First-principles data

H4NiO2Br2 in C2/m | PBEsol | mean Ni-site bond distance (CN = 2): 1.987 Å